crystal & case & theory & remark & out-of-plane polarization in the film's middle as a share of the bulk's [%] \\
\hline
a shorted capacitor of polar (Pca21) Hf0.5Zr0.5O2 (001) between Rh(001) electrodes & 8 cation planes thick, ordered alloy, fcc Rh strained to fit the film, abrupt single-domain model, polarization counted from cubic fluorite & r²SCAN+rVV10 & not checked against measurements; the electrode is strained by up to 6.2%; an electrode reconstructed & 112 \\